Nb4ZnSi in P4/mcc, In substituting for Si (In_Si), on 1 of 4 sublattice sites / r2SCAN+SOC / density of electronic states g(E) within roughly 0.4 eV on either side of the Fermi level 0.667 states/eV per atom
TaNbNi in Fddd, (100) surface, 7.5 Å film / PBEsol / density of electronic states g(E) within roughly 0.2 eV on either side of the Fermi level 1.103 states/eV per atom